According to HSE06 (partly with r2SCAN force constants) + T-matrix and Boltzmann transport, N at the C position in 4H-SiC (polytype 4H, site C_h, q = +1, carrier scattering excluded, direction-averaged) (remark: the same calculation in r2SCAN missed its lab check on dopants that give free carriers; the defect's scattering is probably a little low) has a phononic thermal conductivity at 300 K with 1 × 10¹⁷ defects per cubic centimeter of 472 W/m-K, a phonon thermal conductivity at 300 K and a defect density of 1 × 10¹⁸ cm⁻³ of 471 W/m-K, a lattice thermal conductivity (LTC) with 1 × 10^19 defects/cm^3 at T = 300 K of 470 W/m-K, a lattice contribution to the thermal conductivity at 300 K with 1 × 10²⁰ defects per cm³ of 455 W/m-K and a κ$_{ph}$ (T = 300 K, n$_{def}$ = 1 × 10²¹ cm⁻³) of 374 W/m-K.